Simulation summary

hydroxylated m-ZrO2(-111), bridging OH coverage 4.5 nm⁻², tricarbonyl(trimethylenemethane)ruthenium adsorbed on a full inhibitor layer of butanal (bound by butanal + H* → C4H9O*; 3.0 per nm²), 1.33 nm² cell by HSE06-D3(BJ)//r2SCAN+rVV10 (remark: not checked against measurements) → non-dissociative adsorption energy (negative if bound) -0.62 eV
H-capped silicon (100)-(2×1) surface, one H on each atom of the dimers, reaction MoCl5 → MoCl4* + Cl* (opening one of the surface's Si-Si bonds), 1.18 nm² cell by rev-vdW-DF2//r2SCAN+rVV10 (remark: r2SCAN+rVV10 missed its lab check on barriers; a lower path may exist) → activation energy from the adsorbed state 1.18 eV, apparent barrier (transition state vs. separated reactants) 0.46 eV